DFT results

| formula | case | functional | remark | initial-state contribution to the Zn 1s binding energy shift from the average over Zn atoms in the defect-free film [eV] | initial-state Zn 1s core-level shift (CLS) from the same atom's binding energy in the pristine structure [eV] |
|---|---|---|---|---|---|
| amorphous indium gallium zinc oxide with an atomic ratio of In:Ga:Zn = 2:1:2 | Zn atom (bonded to 5 O; to 4 O without the defect; 3.31 Å from the defect) at an O vacancy holding one H (charge -1; as H on metal; the missing O was bonded to 1 In, 1 Ga and 2 Zn; nearest metals Ga at 1.5 Å, In at 1.9 Å, Zn at 2.2 Å, In at 3.0 Å and In at 3.6 Å) | DFT-r2SCAN | not checked against measurements; a learned potential made the glass; metals trap two of the electrons, and in HSE06 such forms are almost never as stable as charge +1; without the cell's charged background, about 0.2 eV higher per unit of positive charge; with the core hole its sign may differ | -0.36 | -0.30 |